When BaLiSn (P63/mmc) is calculated with DFT-HSE06, the enthalpy of formation is -0.5 eV atom⁻¹.

When Pb<sub>7</sub>S<sub>5</sub>Se<sub>2</sub> (R-3m) is calculated with DFT-HSE06, the enthalpy of formation is -0.6 eV atom⁻¹.

When Pt<sub>2</sub>TaSe<sub>2</sub>S<sub>3</sub>Te (Cm) is calculated with DFT (LDA) (remark: doubtful: it includes the strain energy of another functional's geometry), the enthalpy of formation is -0.5 eV atom⁻¹.

When In5N2As2Sb (R3m) is calculated with DFT-r2SCAN, the enthalpy of formation is 0.0 eV atom⁻¹.

When Hg3STe2 (Imm2) is calculated with rev-vdW-DF2, the enthalpy of formation is -0.2 eV atom⁻¹.

When W<sub>2</sub>NbS<sub>4</sub> (C2/m) is calculated with DFT-HSE06, the enthalpy of formation is -0.7 eV atom⁻¹.

When AuIrMoV (Pmmm) is calculated with MS-PBEl, the enthalpy of formation is -0.2 eV atom⁻¹.

We ran SevenNet-0 (machine-learned potential) on AlInSc<sub>2</sub>N<sub>4</sub> (Cmmm) and found that its enthalpy of formation is -1.2 eV atom⁻¹.

We ran DFT-r2SCAN on KRbLi2Cd2O4 (Cm) and found that its enthalpy of formation is -1.4 eV atom⁻¹.

When PbGe<sub>4</sub>Si (P3m1) is calculated with MS2, the enthalpy of formation is 0.2 eV atom⁻¹.

When YCuTe<sub>2</sub> (R3m) is calculated with rVV10, the enthalpy of formation is -0.6 eV atom⁻¹.

We ran DFT-r2SCAN on AlIn<sub>2</sub>As<sub>3</sub> (Cm) (remark: doubtful) and found that its enthalpy of formation is -0.1 eV atom⁻¹.